DFT results

Calculations on Hf2TiVO8 (Imm2) with DFT (LDA) (remark: doubtful: it includes the strain energy of another functional's geometry) yield a HfVO$_{4}$–HfTiO$_{4}$ mixing energy (I41md endmembers as reference) of 20.49 meV/atom.